Formula & Symmetry & Functional & ΔH$_{f}$ [eV atom⁻¹] \\
\hline
Al$_{3}$Cr$_{2}$V$_{3}$O$_{12}$ & R3 & r²SCAN+U & -2.79 \\
CdGaAlS$_{4}$ & I-4 & HSEsol & -0.95 \\
ThUTe$_{2}$ & P4/mmm & PBE & -0.75 \\
BaBe2P2 & I4/mmm & HSE06 & -0.83 \\
NiWN$_{2}$ & P6$_{3}$/mmc & r2SCAN & -0.32 \\
KTlPb$_{2}$S$_{3}$ & Pm & r2SCAN & -0.75 \\
RbZnAs & P6$_{3}$/mmc & r2SCAN & -0.58 \\
AgPaSe$_{3}$ & R-3 & r²SCAN+D4 & -1.09 \\
Sr(ClO2)2 & Ccce & r2SCAN & -0.94 \\
CaIrO$_{3}$ & Cmcm & r2SCAN & -1.90 \\
ThCCl & C2/m & HSE06+D3 & -1.39 \\
Cu$_{3}$Mn$_{4}$IrO$_{12}$ & R-3 & r2SCAN & -1.41 \\